DFT results

low-density amorphous InGaZnO₄ (5.53 g/cm³), In atom (neighbours O at 2.10, 2.12, 2.14 and 2.23 Å; H at 1.81 Å; nearest metal Ga at 3.16 Å; 1.81 Å from the defect) at interstitial H (charge -1; as H on metal; nearest metals In at 1.8 Å, In at 2.1 Å, Zn at 2.9 Å, In at 3.4 Å and In at 3.5 Å) by r2SCAN ΔSCF (remark: not checked against measurements; a learned potential made the glass; usually not the lowest form at this charge; without the cell's charged background, about 0.2 eV higher per unit of positive charge) → ΔEB(In 3d) with respect to the pristine-film In average -0.09 eV